{"formula": "CoPt₄", "sg": "I4/mmm", "case": "biaxially strained by +1.6% in the (001) plane", "xc": "PBEsol+DMFT", "largest long-lived d-shell local moment in the paramagnetic state [μB]": 1.370, "max. instantaneous d moment [μB]": 1.812, "quasiparticle mass renormalisation": 2.112}
{"formula": "Co₂Cu₈Pt", "sg": "C2/m", "xc": "DFT (PBEsol)", "near-Fermi-level density of states (DOS, window half-width ≈ 0.4 eV) [states/eV per atom]": 0.680, "spin polarisation near the Fermi level [%]": -49.97, "maximum atom-resolved spin moment [μB]": 1.558}
{"formula": "Co2Ag2Ni", "sg": "I4mm", "xc": "PET-OMat-S (machine-learned potential)", "bulk elastic modulus [GPa]": 131}
{"formula": "CaCo2O3", "sg": "Cmmm", "xc": "MACE-MPA-0 (machine-learned potential)", "remark": "without LO-TO splitting", "highest Γ-point phonon frequency [cm^-1]": 417}
{"formula": "Cr₂MoN₂Nb", "sg": "P4mm", "case": "biaxially strained by -1% in the (001) plane", "xc": "SevenNet-l3i5 (machine-learned potential)", "volume per atom [Å^3/atom]": 11.1}
{"formula": "Al₂Sr₂Te₅", "sg": "P3̄m1", "xc": "rev-vdW-DF2", "formation energy from the elements [eV atom⁻¹]": -0.93}
{"formula": "Cl₅Cs₂Tl", "sg": "I4mm", "case": "uniaxial strain ε = +0.75% along [110]", "xc": "LAK", "CBM effective mass [m₀]": 0.65}
{"formula": "As₄HgIn₄Se", "sg": "R3m", "case": "+2.25% shear deformation between [0001] and [11̄00]", "xc": "HSE06 hybrid DFT", "computed bandgap energy [eV]": 0.25}
{"formula": "NiPtTa", "sg": "C2/m", "case": "external pressure of 3 GPa", "xc": "TM", "computed bandgap energy [eV]": 0.00}
{"formula": "Cu4I3Cl", "sg": "P-43m", "case": "-1.5% biaxial strain in the (001) plane, other dimensions held", "xc": "optB88-vdW", "CBM effective mass [m₀]": 0.18}
{"formula": "C₄H₆N₄O₃S₂", "sg": "P1̄", "case": "biaxially strained by -0.5% in the (100) plane", "xc": "r2SCAN+D4", "energy relative to the unstrained structure [meV per atom]": 0.039, "average in-plane stress (tensile positive) [GPa]": -0.113}
{"formula": "O₆TeY₂", "sg": "I4̄2m", "xc": "revTPSS", "formation energy from the elements [eV atom⁻¹]": -2.34}
{"formula": "Co₄Cu₃Ni", "sg": "Immm", "xc": "DFT (PBEsol)", "near-Fermi-level density of states (DOS, window half-width ≈ 0.2 eV) [states/eV per atom]": 1.052, "spin polarisation near the Fermi level [%]": -73.07, "maximum atom-resolved spin moment [μB]": 1.607}
{"formula": "La₄PSeTe₂", "sg": "P2/m", "xc": "DFT (PBEsol)", "bulk elastic modulus [GPa]": 68}
{"formula": "PtIr2Ge4", "sg": "R-3m", "xc": "DFT-LDA", "computed bandgap energy [eV]": 0.00}
{"formula": "ordered TaW₀.₂Mo₀.₈", "sg": "P4/mmm", "xc": "DFT (PBEsol)", "remark": "without LO-TO splitting", "highest Γ-point phonon frequency [cm^-1]": 242}